Simulation summary

Crystal & Case & Theory & Remark & Energy barrier to polarisation reversal, ΔE$_{b}$ [meV per formula unit] & Energy of the switched state relative to the initial state, with the dopant sites unchanged [meV per formula unit] & Spontaneous polarisation along c, taken as half the switched charge [μC/cm²] \\
\hline
Sr- and Ta-codoped o-Hf$_{0.5}$Zr$_{0.5}$O$_{2}$ (Pca2₁), Sr at 3.12% and Ta at 6.25% of the cation sublattice & zero external stress, single Zr$_{15}$Hf$_{14}$Ta$_{2}$SrO$_{64}$ SQS cell, concerted ferroelectric switching via tetragonal geometry & LDA & not checked against measurements & 48.2 & -5.8 & 56.8 \\